Calculated properties

crystal	case	method	remark	result
gaseous SiFCl3	name: trichlorofluorosilane	binary-encounter-Bethe (BEB) theory on G0W0 levels//ωB97X-D3(BJ)	this method missed its lab check	peak total electron-impact ionization cross section 12.8 Å²
gaseous [NbF5]2	name: niobium pentafluoride dimer	binary-encounter-Bethe (BEB) theory on G0W0 levels//ωB97X-D3(BJ)	not checked against measurements	peak total electron-impact ionization cross section 18.7 Å²; electron energy at the peak of the ionization cross section 119 eV
gaseous RuCl2(CO)4	name: tetracarbonyldichlororuthenium	binary-encounter-Bethe (BEB) theory on G0W0 levels//ωB97X-D3(BJ)	not checked against measurements	peak total electron-impact ionization cross section 24.1 Å²; electron energy at the peak of the ionization cross section 81 eV
gaseous SnCl2(NMe2)	name: dichloro(dimethylamido)tin	binary-encounter-Bethe (BEB) theory on G0W0 levels//ωB97X-D3(BJ)	this method missed its lab check	peak total electron-impact ionization cross section 19.9 Å²
gaseous PH2(OSiMe3)	name: (trimethylsiloxy)phosphine	binary-encounter-Bethe (BEB) theory on G0W0 levels//ωB97X-D3(BJ)	this method missed its lab check	peak total electron-impact ionization cross section 18.6 Å²
gaseous InH3(PH3)	name: trihydrido(phosphine)indium	binary-encounter-Bethe (BEB) theory on G0W0 levels//ωB97X-D3(BJ)	this method missed its lab check	peak total electron-impact ionization cross section 10.8 Å²
gaseous B(allyl)Me2	name: (allyl)dimethylborane	binary-encounter-Bethe (BEB) theory on Hartree-Fock orbitals with an ωB97M-V threshold	this method missed its lab check	peak total electron-impact ionization cross section 15.1 Å²
gaseous GeI3	name: triiodogermyl radical	binary-encounter-Bethe (BEB) theory on G0W0 levels//ωB97X-D3(BJ)	this method missed its lab check	peak total electron-impact ionization cross section 20.6 Å²